Simulation summary

ordered Mg<sub>0.4</sub>Cd<sub>0.6</sub>Se<sub>0.2</sub>Te<sub>0.8</sub> [R3m], +0.8% biaxial strain in the (10-10) plane by PET-MAD-S 1.6 (machine-learned potential) (remark: without LO-TO splitting) -> highest zone-center phonon frequency 302 cm-1